First-principles data

At the r2SCAN level, BaSr$_{2}$TiO$_{5}$ (No. 130) shows an atomic volume of 15.9 Å3/atom.

According to r2SCAN, MgCuZn (No. 74) has an atomic volume of 14.8 Å3/atom.

At the r2SCAN level, Ni$_{5}$Te$_{4}$ (No. 87) shows an atomic volume of 18.2 Å3/atom.

According to r2SCAN, Rb$_{3}$Ag (No. 147) has an atomic volume of 73.0 Å3/atom.

At the r2SCAN+rVV10 level, Mg$_{2}$RuB$_{6}$ (No. 55) shows an atomic volume of 9.3 Å3/atom.

At the r2SCAN level, Na$_{7}$As (No. 123) shows an atomic volume of 29.7 Å3/atom.

According to r2SCAN, TiMoN$_{2}$ (No. 194) has an atomic volume of 9.8 Å3/atom.

According to HSE06, Hg5CdS6 (C2) has an atomic volume of 26.1 Å3/atom.